First-principles data

HfZrSnGeO8 [Pm], -0.5% uniaxial strain along [001] | PBEsol | longest distance from Hf to its first shell of neighbours: 2.096 Å | mean transverse strain: 0.190 %